Simulation summary

According to r²SCAN+rVV10 shifted to the HSE06 gap, Cs3PdCl7 in No. 127 has a RI (long-wavelength limit) of 1.96, an electronic part of the relative permittivity (εel) of 3.84, an optical constant n at 589 nm of 2.15, a Δn(λ → ∞) of 0.044, a Δn at 589 nm of 0.087 and an energy at which direct absorption first reaches 1 per micrometre of 2.25 eV.